1. tetragonal InBN$_2$ (P-4m2), +1% biaxial strain parallel to (001): PBEsol transverse sound velocity v$_t$ of the polycrystalline aggregate 4.193 km s⁻¹, elastic Debye temperature θ$_D$ 645.0 K
2. tetragonal LuTiH$_4$ (P4/mmm): PET-OMAD-S (machine-learned potential) transverse sound velocity v$_t$ of the polycrystalline aggregate 2.784 km s⁻¹, elastic Debye temperature θ$_D$ 453.5 K
3. orthorhombic HfTaB$_4$ (Pmmm): PET-OMAD-S (machine-learned potential) transverse sound velocity v$_t$ of the polycrystalline aggregate 4.120 km s⁻¹, elastic Debye temperature θ$_D$ 642.0 K
4. rhombohedral Y$_2$MgB$_6$ (R-3m): PET-OMAD-S (machine-learned potential) transverse sound velocity v$_t$ of the polycrystalline aggregate 5.437 km s⁻¹, elastic Debye temperature θ$_D$ 796.7 K
5. tetragonal RbKCl$_2$ (P4/mmm): PBE transverse sound velocity v$_t$ of the polycrystalline aggregate 1.903 km s⁻¹, elastic Debye temperature θ$_D$ 192.8 K [measured: K0.5Rb0.5Cl (alloy, rock salt, Fm-3m): transverse speed of sound = 1.851 km/s (300 K, Hill average from single-crystal constants, resonance), Debye temperature = 191 K (300 K, from elastic constants, Hill average from single-crystal constants, resonance)]
6. Ga2AlN3 (I-4m2): PBEsol transverse sound velocity v$_t$ of the polycrystalline aggregate 4.580 km s⁻¹, elastic Debye temperature θ$_D$ 680.1 K
7. cubic Sc$_4$As$_3$P (Pm-3m): PBEsol transverse sound velocity v$_t$ of the polycrystalline aggregate 3.567 km s⁻¹, elastic Debye temperature θ$_D$ 438.5 K
8. cubic RbKTe (F-43m): PBEsol transverse sound velocity v$_t$ of the polycrystalline aggregate 1.428 km s⁻¹, elastic Debye temperature θ$_D$ 131.4 K
9. tetragonal SrCaW$_2$O$_8$ (I-4): PET-OMAD-S (machine-learned potential) transverse sound velocity v$_t$ of the polycrystalline aggregate 2.228 km s⁻¹, elastic Debye temperature θ$_D$ 311.0 K
10. tetragonal ZnCdS$_2$ (P-4m2): PBEsol transverse sound velocity v$_t$ of the polycrystalline aggregate 2.310 km s⁻¹, elastic Debye temperature θ$_D$ 276.2 K
11. BaCO3 (R3m), +1.5% uniaxial strain along [0001]: PBEsol transverse sound velocity v$_t$ of the polycrystalline aggregate 2.331 km s⁻¹, elastic Debye temperature θ$_D$ 314.8 K
12. V3W (Fm-3m): PET-OMAD-S (machine-learned potential) transverse sound velocity v$_t$ of the polycrystalline aggregate 1.731 km s⁻¹, elastic Debye temperature θ$_D$ 245.2 K
13. cubic Be$_4$TeS$_3$ (P-43m): PET-OMAD-S (machine-learned potential) transverse sound velocity v$_t$ of the polycrystalline aggregate 3.953 km s⁻¹, elastic Debye temperature θ$_D$ 517.2 K
14. trigonal Zn$_2$STe (P3m1), -1% biaxial strain parallel to (0001): PBEsol transverse sound velocity v$_t$ of the polycrystalline aggregate 2.275 km s⁻¹, elastic Debye temperature θ$_D$ 266.2 K
15. cubic ZnCd$_3$S$_4$ (P-43m): PET-OMAD-S (machine-learned potential) transverse sound velocity v$_t$ of the polycrystalline aggregate 2.114 km s⁻¹, elastic Debye temperature θ$_D$ 247.9 K
16. cubic Mg$_8$SiGe$_3$ (Pm-3m): PBEsol transverse sound velocity v$_t$ of the polycrystalline aggregate 3.874 km s⁻¹, elastic Debye temperature θ$_D$ 458.2 K